Simulation summary

Calculations on Ba3Pt4Ga2 [C2/m] with DFT-r2SCAN yield an electron occupation of the 4p subshell per gallium atom of 2.4 and a normalized first moment of the occupied Ga 4p projected density of states about E$_{F}$ of -2.97 eV.

With r²SCAN+rVV10, we obtain for La$_{3}$CBi [Pm-3m, No. 221] an absorption cross section per unit volume of a small sphere in water from 400 to 700 nm of 13 μm²/μm³ and an absorption cross section per unit volume of a small sphere in water from 700 to 1350 nm of 12 μm²/μm³.

With DFT-r2SCAN, we obtain for SrBa$_{2}$F$_{8}$ [C2/m, No. 12] an electron occupation of the 5p subshell per barium atom of 5.9, a centroid of the occupied Ba 5p PDOS (E$_{VBM}$ = 0) of -8.36 eV, an electron occupation of the 2p subshell per fluorine atom of 5.6 and a centroid of the occupied F 2p PDOS (E$_{VBM}$ = 0) of -1.35 eV.

Calculations on AuPtPdB [R3m, No. 160] with DFT-r2SCAN yield a bulk modulus of 168 GPa.

Calculations on PdZnTl$_{2}$F$_{6}$ [P4/mmm, No. 123] with DFT-r2SCAN yield a minimum Zn–F interatomic distance of 1.97 Å, a minimum Pd–F interatomic distance of 2.12 Å and a minimum Tl–F interatomic distance of 2.94 Å.

With DFT-r2SCAN, we obtain for NiY$_{4}$Se$_{3}$ [Cmmm, No. 65] an avg. Bader charge (Y) of 1.70 e, an avg. Bader charge (Ni) of -2.18 e and an avg. Bader charge (Se) of -1.53 e.

Calculations on Zr$_{3}$O$_{3}$N$_{2}$ [Cmcm, No. 63] with DFT-r2SCAN yield a shear modulus of 74.3 GPa, an E of 196 GPa, a Poisson ratio (ν) of 0.32, a mass per unit volume of 5.06 g cm⁻³, a B of 183 GPa and a universal anisotropy factor A$_{U}$ of 1.1.

Calculations on C$_{5}$H$_{7}$Cl$_{2}$N$_{5}$O [Pnma, No. 62] with r²SCAN+rVV10 yield an electron occupation of the 2p subshell per carbon atom of 2.1, a centroid of the occupied C 2p PDOS (E$_{VBM}$ = 0) of -6.24 eV, an electron occupation of the 1s subshell per hydrogen atom of 0.5, a centroid of the occupied H 1s PDOS (E$_{VBM}$ = 0) of -7.81 eV, an electron occupation of the 2p subshell per oxygen atom of 4.6 and a centroid of the occupied O 2p PDOS (E$_{VBM}$ = 0) of -3.17 eV.